DFT results

[r²SCAN+rVV10] Rb2CuTaS4 (Fddd): theoretical Kane parameter Ep for the transition across the lowest direct bandgap = 0.48 eV
[r²SCAN+rVV10] Li8Ta2O5F4 (P2/m): theoretical Kane parameter Ep for the transition across the lowest direct bandgap = 1.46 eV
[r²SCAN+rVV10] SrCuSeF (P4/nmm): theoretical Kane parameter Ep for the transition across the lowest direct bandgap = 2.10 eV
[DFT (PBEsol)] Hg2B5O9Cl·H2O (P1), gap: HSE06, wavelength: 532, thickness: 500: theoretical Kane parameter Ep for the transition across the lowest direct bandgap = 0.06 eV